{"compound": "2H-WS2", "space_group": "P6_3/mmc", "system": "lead substitutional on tungsten", "method": "DD-RSH-CAM", "Pb–S nearest-neighbour bond length for charge 0 [angstrom]": 2.57, "distance of the Pb atom from the lattice site, charge 0 [angstrom]": 0.07, "Pb–S nearest-neighbour bond length for charge -2 [angstrom]": 2.56, "distance of the Pb atom from the lattice site, charge -2 [angstrom]": 0.12}